First-principles data

crystal	symmetry	system	functional	remark	result
WMo	Cmme	(010) surface, 4.5 Å film	optB88-vdW	doubtful: it includes the strain energy of another functional's geometry	surface energy 3.1 J/m2
PbCd3S4 (010) surface	Cm	4.2 Å film	PBEsol	doubtful: this method may have relaxed the cell to another structure than the given one	calculated smallest direct gap 2.260 eV
Y5NiSe4	I4/m	-	MACE-MPA-0 (machine-learned potential)	-	bulk modulus 64 GPa
Mg6Ir2Rh	-	(0001) film, about 8 Å thick (on the ordered crystal's own axes), with In for the outermost Mg	HISS	doubtful	work function 3.4 eV
MnFe4Co3	R-3m	neutral missing Mn atom, 32-atom cell, from the pure elements	r2SCAN	-	formation energy 2.6 eV
Ga5N2P2Sb	Cm	neutral missing Ga atom (site 3 of 5), 30-atom cell, from the pure elements	PET-MAD-S 1.6 (machine-learned potential)	-	formation energy 3.2 eV
MnNi3Ga (001) surface	C2/c	8.2 Å film	PBEsol+DMFT	-	largest lasting moment of a d shell in the paramagnet 3.712 μB; largest instantaneous moment of a d shell 3.833 μB
IrSbP	P21/c	-	PBEsol	-	elastic Debye temperature 395.9 K